Simulation summary

compound  symmetry  theory  result
tetragonal TiV$_{3}$C$_{2}$N$_{2}$  I4/mmm  r2SCAN  density 5.839 g/cm³; mean distance to the nearest neighbour 2.073 Å; lattice constant a 4.146 Å; lattice constant c 8.361 Å; mean distance from the V site to its 6 nearest neighbours 2.077 Å
hexagonal Pd$_{3}$Ir$_{3}$GeSi$_{2}$  P$\bar{6}$  r2SCAN  density 13.11 g/cm³; mean distance to the nearest neighbour 2.442 Å; lattice constant a 6.343 Å; lattice constant c 3.724 Å; mean distance from the Ir site to its 4 nearest neighbours 2.434 Å